First-principles data

Within RPBE//rev-vdW-DF2, Ru(cymene)(tmm) adsorbed on Ru(0001) precovered with 7.5 CO per nm² (1.59 nm² cell, cymene: p-cymene, tmm: trimethylenemethane) (remark: the same calculation in rev-vdW-DF2 missed its lab check on clean surfaces) is found to have an adsorption energy E_ads (negative = bound) of 1.44 eV and a change in adsorption energy relative to the clean surface (positive = weaker binding) of 0.40 eV.
Within r2SCAN+rVV10, TaCl5 on an isolated monolayer of WSe2 (associative (non-dissociative) adsorption at 0.66 nm⁻²) (remark: not checked against measurements) is found to have an adsorption energy (negative if bound) of -0.47 eV.
XeF2 on the pristine bixbyite Y2O3 (111) surface (associative (non-dissociative) adsorption at 0.52 nm⁻²) was studied in HSE06-D3//r2SCAN+rVV10 (remark: not checked against measurements; at best metastable, as a reacted form is lower in r2SCAN+rVV10), where its adsorption energy (negative if bound) equals -0.48 eV.
TaCl5 adsorbed on hydroxylated monoclinic HfO2(001), with 7.6 bridging OH per nm² (coverage 0.95 per nm², intact) was studied in rev-vdW-DF2//r2SCAN+rVV10 (remark: not checked against measurements), where its adsorption energy (negative if bound) equals -1.84 eV.
AlH3(N(CH3)3) adsorbed on Al/Sc-terminated Al3Sc(111) precovered with 5.2 I per nm² (simulation cell of 1.16 nm² in the surface plane) was studied in rev-vdW-DF2 (remark: this method missed its lab check on clean surfaces; the layer rearranges into a higher form than its reference, and a lower one may exist), where its adsorption energy E_ads (negative = bound) equals -1.18 eV.
Within rev-vdW-DF2, Al(CH3CH(CH2)CH3)3 adsorbed on Al-terminated RuAl(100) precovered with 1.9 CH3CH(CH2)CH3 per nm² (simulation cell of 1.61 nm² in the surface plane) (remark: this method missed its lab check on clean surfaces) is found to have an adsorption energy E_ads (negative = bound) of -1.68 eV and a change in adsorption energy relative to the clean surface (positive = weaker binding) of 0.01 eV.
HCl* on Si-terminated TaSi2(10-12) precovered with 5.9 Si*/nm² (simulation cell of 1.53 nm² in the surface plane) was studied in optB88-vdW//rev-vdW-DF2 (remark: the same calculation in rev-vdW-DF2 missed its lab check on clean surfaces; the search may have missed a lower arrangement of the layer), where its adsorption energy E_ads (negative = bound) equals -0.32 eV and its change in adsorption energy relative to the clean surface (positive = weaker binding) equals -0.04 eV.
Within r2SCAN+rVV10//rev-vdW-DF2, SiH3CH3 adsorbed on the CO-precovered Si-terminated Mo3Si(110) surface (3.0 CO/nm²) (simulation cell of 1.35 nm² in the surface plane) (remark: the same calculation in rev-vdW-DF2 missed its lab check on clean surfaces) is found to have an adsorption energy E_ads (negative = bound) of -1.51 eV and a change in adsorption energy relative to the clean surface (positive = weaker binding) of 0.03 eV.
chd adsorbed on Mo(110) precovered with 1.7 PhEt per nm² (1.75 nm² cell, PhEt: ethylbenzene, chd: 1,3-cyclohexadiene) was studied in rev-vdW-DF2 (remark: this method missed its lab check on clean surfaces; the search may have missed a lower arrangement of the layer), where its adsorption energy E_ads (negative = bound) equals -2.24 eV.
Within r2SCAN+rVV10, GaEt3 adsorbed on Ge(100)-(2×1), with one Cl on each dimer atom (associative (non-dissociative) adsorption at 0.78 nm⁻²) (remark: not checked against measurements; at best metastable, as a reacted form is lower in r2SCAN+rVV10) is found to have an adsorption energy (negative if bound) of -0.54 eV.
Within rev-vdW-DF2//r2SCAN+rVV10, HfCp(NMe2)3 adsorbed on bare InP(110) (associative (non-dissociative) adsorption at 0.68 nm⁻²) (remark: the same calculation in r2SCAN+rVV10 missed its lab check) is found to have an adsorption energy (negative if bound) of -1.11 eV.
Within RPBE//rev-vdW-DF2, SiH2I2 adsorbed on Si-terminated NiSi2(111) precovered with 6.1 I per nm² (1.15 nm² cell) (remark: the same calculation in rev-vdW-DF2 missed its lab check on clean surfaces) is found to have an adsorption energy E_ads (negative = bound) of 0.40 eV and a change in adsorption energy relative to the clean surface (positive = weaker binding) of 0.15 eV.
HBr adsorbed on the (10-10) face of β-Si3N4 carrying 4.5 × 10¹⁴ cm⁻² NH2 and 4.5 × 10¹⁴ cm⁻² NH (associative (non-dissociative) adsorption at 0.76 nm⁻²) was studied in RPBE-D3//r2SCAN+rVV10 (remark: not checked against measurements; at best metastable, as a reacted form is lower in r2SCAN+rVV10), where its adsorption energy (negative if bound) equals -0.30 eV.
SiI3OCH(CH3)2 on the mixed silicon/titanium-terminated Ti5Si3 (0001) surface was studied in rev-vdW-DF2 (remark: this method missed its lab check; the program warned about an electronic state; an adsorbate has partly split), where its adsorption energy E_ads (negative = bound) equals -3.32 eV and its formation energy relative to CH4(g), H2O(g), SiH4(g), HI(g) and H2(g) equals -4.16 eV.
Within ωB97M-V//r2SCAN+rVV10, HNMe2 adsorbed on bare monoclinic ZrO2(001) (associative (non-dissociative) adsorption at 0.93 nm⁻²) (remark: the surface is metastable, as it has a lower form) is found to have an adsorption energy (negative if bound) of -1.65 eV.
Within RPBE-D3//r2SCAN+rVV10, WF6 adsorbed on bare diamond(100), with symmetric dimers (2×1) (coverage 0.99 per nm², intact) (remark: the same calculation in r2SCAN+rVV10 missed its lab check; at best metastable, as a reacted form is lower in r2SCAN+rVV10) is found to have an adsorption energy (negative if bound) of -0.27 eV.
Within r2SCAN+rVV10//rev-vdW-DF2, Rh(acac)(cod) adsorbed on Rh(111) precovered with 5.7 CO per nm² (1.57 nm² cell, acac: acetylacetonate, cod: 1,5-cyclooctadiene) (remark: the same calculation in rev-vdW-DF2 missed its lab check on clean surfaces; the slab's lower magnetic state isn't used) is found to have an adsorption energy E_ads (negative = bound) of -3.75 eV and a change in adsorption energy relative to the clean surface (positive = weaker binding) of -0.37 eV.
Within rev-vdW-DF2//r2SCAN+rVV10, MoO2Cl2 on an isolated monolayer of MoSe2 (associative (non-dissociative) adsorption at 0.66 nm⁻²) (remark: not checked against measurements) is found to have an adsorption energy (negative if bound) of -0.37 eV.
Within RPBE//rev-vdW-DF2, CO on Ir(211) in the presence of 7.3 nm⁻² of preadsorbed CO (simulation cell of 1.09 nm² in the surface plane) (remark: the same calculation in rev-vdW-DF2 missed its lab check on clean surfaces; the layer rearranges into a higher form than its reference, and a lower one may exist; the layer has a lower arrangement that the search missed) is found to have an adsorption energy E_ads (negative = bound) of -1.39 eV and a change in adsorption energy relative to the clean surface (positive = weaker binding) of 0.75 eV.
Within RPBE//rev-vdW-DF2, WOF4 adsorbed on (112)-oriented, Si-terminated tetragonal WSi2 after prior adsorption of 5.6 I atoms/nm² (simulation cell of 1.24 nm² in the surface plane) (remark: the same calculation in rev-vdW-DF2 missed its lab check on clean surfaces; the surface itself rearranges; the layer has a lower arrangement that the search missed; may include a further rebuilding of the surface) is found to have an adsorption energy E_ads (negative = bound) of 0.26 eV.
AlI3/NiAl(110) (Al/Ni termination, Cp precoverage 3.7 nm⁻²) (simulation cell of 1.64 nm² in the surface plane) was studied in rev-vdW-DF2 (remark: this method missed its lab check on clean surfaces; an adsorbed state may be short-lived; it may split as it lands), where its adsorption energy E_ads (negative = bound) equals -1.46 eV.
SiH3OCH3 bound to the Si-terminated (210) face of HfSi (unit cell with b < c < a) was studied in optB88-vdW//rev-vdW-DF2 (remark: the same calculation in rev-vdW-DF2 missed its lab check), where its adsorption energy E_ads (negative = bound) equals -1.64 eV and its formation energy relative to CH4(g), H2O(g), SiH4(g) and H2(g) equals -1.23 eV.
PtF6 adsorbed on Si-terminated PtSi(011) (axes b < a < c) precovered with 17.7 Pt per nm² (1.58 nm² cell) was studied in optB88-vdW//rev-vdW-DF2 (remark: the same calculation in rev-vdW-DF2 missed its lab check on clean surfaces), where its adsorption energy E_ads (negative = bound) equals -4.04 eV.
Within optB88-vdW//rev-vdW-DF2, Pt(111) with adsorbed SiHF3 (remark: the same calculation in rev-vdW-DF2 missed its lab check; some starts fell apart, so it may be short-lived) is found to have an adsorption energy E_ads (negative = bound) of -0.30 eV and an energy of formation from HF(g), SiH4(g) and H2(g) of -4.37 eV.